Formula & System & Theory & Remark & ⁶⁷Zn quadrupolar coupling constant C_Q [MHz] & Quadrupolar asymmetry \\
\hline
InGaZnO$_{4}$ in the amorphous state & Zn atom (bonded to 4 O; 2.61 Å from the defect) at interstitial H (charge +1; as a hydroxyl; nearest metals Ga at 2.5 Å, Zn at 2.5 Å, Zn at 2.5 Å, Zn at 2.6 Å and Ga at 3.0 Å) & r2SCAN meta-GGA & such values missed their lab check; a learned potential made the glass & 30.2 & 0.62 \\